First-principles data

| compound | system | method | remark | solid-to-vapor entropy change at 1 bar and 298 K [J/(mol K)] |
|---|---|---|---|---|
| solid Sc(thd)3 | molecular crystal, space group C2/c, 4 formula units per primitive cell, an ordered model of a disordered crystal | rev-vdW-DF2 | this method missed its lab check on differences between like compounds; probably too high, as the crystal has no thermal expansion or disorder | 299 |
| the sublimation Hf2(C6H15NSi)2(NMe2)4(s) → Hf2(C6H15NSi)2(NMe2)4(g) (C6H15NSi has SMILES CC[Si]([N-2])(CC)CC) | molecular crystal, space group P21/c, 2 formula units per primitive cell, hypothetical packing copied from the Ti analogue | rev-vdW-DF2 | this method missed its lab check on differences between like compounds; probably too high, as the crystal has no thermal expansion or disorder | 293 |
| the sublimation 1/2 Ag2(thd)2(PEt3)2(s) → AgC17H34O2P(g) | molecular crystal, space group P-1, 2 formula units per primitive cell | rev-vdW-DF2 | this method missed its lab check on differences between like compounds; probably too high, as the crystal has no thermal expansion or disorder; a very soft mode may overstate the entropy and pressure | 270 |
| sublimation 1/2 Cd2(C7H14NS2)4(s) → CdC14H28N2S4(g) (C7H14NS2 has SMILES CC(C)N(C(=S)[S-])C(C)C) | molecular crystal, space group P21/c, 2 formula units per primitive cell | rev-vdW-DF2 | this method missed its lab check on differences between like compounds; probably too high, as the crystal has no thermal expansion or disorder | 268 |
| solid Mg(C5Me5)(C2H12B2N)(thf) (C2H12B2N has SMILES [BH3-][N+]([BH3-])(C)C) | molecular crystal, space group P21/c, 4 formula units per primitive cell | rev-vdW-DF2 | this method missed its lab check on differences between like compounds; probably too high, as the crystal has no thermal expansion or disorder | 246 |